- CsYSe2 (R-3m): LAK CBM effective mass 0.48 m₀
- CdMg2P2 (P3m1): r2SCAN lattice parameter a 4.157 Å, unit cell dimension c 6.652 Å, mass per unit volume 3.720 g/cm³, avg. NN distance r_NN 2.616 Å